First-principles data

GGA-PBEsol run on Pd5Pt3Te12 [Pm] finished: atomic volume = 23.2 Å^3/atom